DFT results

| Formula | System | Method | r(Si-Si), bond formed, in the product geometry [Å] | d(Cl-Si) of the new bond, product [Å] |
|---|---|---|---|---|
| otherwise H-saturated Si(110) | reaction SiCl4(g) → SiCl3* + Cl* (dissociative adsorption) at two top atoms that face each other across a trough (bare Si and bare Si), in-plane supercell area 1.25 nm² | r2SCAN+rVV10 | 2.39 | 2.08 |